Task: estimate the AM05 result for the (10-10) surface of TaCrAlC [P63mc] (10.3 Å film).
Answer: DOS within ~0.2 eV of EF 0.773 states/eV per atom, near-EF spin polarization 7.10 % and largest atomic spin magnetic moment 2.950 μ_B

Q: What does PBEsol give for the tetragonal TaPtNiCu(100) surface [I-4m2] (7.5 Å thin film)?
A: The DOS within ~0.2 eV of EF is 0.713 states/eV per atom.

Task: estimate the PBEsol+D3(BJ)-ATM result for the (101) surface of U2N2Te [I4/mmm] (3.7 Å film).
Answer: DOS within ~0.2 eV of EF 2.321 states/eV per atom, near-EF spin polarization 98.94 % and largest atomic spin magnetic moment 1.445 μ_B

Q: What does PBEsol give for the rhombohedral IrRh2Pt(11-20) surface [R-3m] (8.1 Å thin film)?
A: The DOS within ~0.2 eV of EF is 1.535 states/eV per atom.

Task: estimate the HSE12 result for the orthorhombic LuSn2(001) surface [Cmcm] (6.4 Å thin film).
Answer: DOS within ~0.2 eV of EF 0.556 states/eV per atom

Q: What does LDA give for orthorhombic Mg2InBi [Pmmn] (remark: doubtful)?
A: The DOS within ~0.2 eV of EF is 0.416 states/eV per atom.

Task: estimate the r2SCAN+rVV10 result for the cubic Co2ZnSi(110) surface [Fm-3m] (7.9 Å thin film).
Answer: DOS within ~0.2 eV of EF 0.681 states/eV per atom

Q: What does LDA give for hexagonal Sc3GaO [P63/mmc]?
A: The DOS within ~0.2 eV of EF is 1.065 states/eV per atom.